First-principles data

[DFT-PBEsol] (010) Ag2 Ba2 Ca1 S4 surface [C2/m, #12], 4.0 Å thick: electron affinity = 1.95 eV
[HISS] Ta2SnO6 [C2/m], (010) surface, 5.8 Å film: electron affinity = 2.55 eV
[DFT-r2SCAN] (11-20) Ba1 Si1 Zn1 surface [P63/mmc, #194], 8.6 Å thick: electron affinity = 2.85 eV
[HISS] (110) Se4 Ta2 Ti1 surface [C2/m, #12], 13.1 Å thick (remark: doubtful): electron affinity = 4.07 eV
[SG4] (110) Cl6 Cs2 K1 Rh1 surface [Fm-3m, #225], 7.4 Å thick: electron affinity = 3.41 eV
[DFT-PBEsol] (100) As5 B1 Ga2 In2 surface [I-4m2, #119], 7.9 Å thick: electron affinity = 4.48 eV
[DFT-HSE06] (110) Ba2 Na1 O6 Ru1 surface [Fm-3m, #225], 8.7 Å thick (remark: doubtful): electron affinity = 5.29 eV
[DFT-r2SCAN] (100) B2 Pb1 Se4 surface [I422, #97], 14.8 Å thick: electron affinity = 3.81 eV
[r²SCAN+D3(BJ)] scheelite-type ScVO4 [I41/a], (001) surface, 7.9 Å film: electron affinity = 5.36 eV
[DFT-r2SCAN] Cs4RhO4 [I4/m], (100) surface, 17.2 Å film (remark: not the ground state): electron affinity = 0.99 eV
[DFT-HSE06] Mo2SSe2Te, O substituting for S in a sheet, 1 in 6 (remark: doubtful): electron affinity = 3.98 eV
[DFT (LDA)] (100) Pb3 Se1 Sn2 Te4 surface [Imm2, #44], 8.9 Å thick: electron affinity = 4.20 eV